Calculated properties

Calculations on Ba2AgSbO6 (space group I4/m) (-2.4% uniaxial strain along [001]) with HLE17 yield a harmonic average of the effective mass of holes over crystal directions of 2.051 m₀.
With DFT-r2SCAN, we obtain for Sn2GeSi (space group R-3m) (-1.2% biaxial strain in the (11-20) plane) (remark: doubtful) a strain energy Es of 2.785 meV per atom.
With DFT-r2SCAN, we obtain for CaGe2 (space group P42/mnm) a density of 3.136 g/cm³, a mean nearest-neighbour distance of 2.442 angstrom, an a of 5.665 angstrom, a c-axis lattice parameter of 6.117 angstrom and a Ge-site bond distance averaged over the first neighbor shell of 2.213 angstrom.
Calculations on CsBaH3 (space group Pm-3m) with DFT-PBEsol yield a mean atomic volume of 27 Å³ per atom.
Calculations on CsRbAgBi (space group P2_1/m) with DFT-HSE06 yield an E_f of -0.4 eV atom⁻¹.
Calculations on V3WFe2 (space group P4/mmm) (on the lattice of Ta3WFe2) with TM (remark: doubtful) yield a magnetic moment per atom of 0.3 μ_B/atom.
With DFT-PBEsol, we obtain for Co2PtNi9 (space group P4/mmm) a magnetic moment per atom of 0.8 μ_B/atom.
With r2SCAN+rVV10, we obtain for Ni2Pd2Au3In2 (space group P-1) (P-1 order with 57% unlike pairs) a mean density of states in a window of roughly ±0.4 eV centred on EF of 0.494 states/eV per atom.